Simulation summary

Q: What does r²SCAN+rVV10 give for a Mo atom (bonded to 5 Cl, and to 4 Ta of the surface) of intact adsorbed MoCl5 on clean Ta(110) surface (0.81 nm⁻² coverage) (remark: at best metastable, as a reacted form is lower)?
A: The shortest bond length Mo-Cl is 2.37 Å, the longest bond length Mo-Cl is 2.57 Å, the shortest bond length Mo-Ta (to the surface) is 2.62 Å, the longest bond length Mo-Ta (to the surface) is 2.97 Å and the height above the adsorbate-free surface's top heavy atom is 2.0 Å.

Task: estimate the r²SCAN+rVV10 result for a Mo atom (in Cl4Mo; bonded to 4 Cl, and to 5 Cu of the surface) of the adsorbed product of the step MoCl5 → MoCl4* + Cl* on clean Cu(110) surface (0.93 nm⁻² coverage) (remark: the product may have lower forms).
Answer: shortest bond length Mo-Cl 2.43 Å, longest bond length Mo-Cl 2.50 Å, shortest bond length Mo-Cu (to the surface) 2.72 Å, longest bond length Mo-Cu (to the surface) 2.97 Å and height above the adsorbate-free surface's top heavy atom 1.7 Å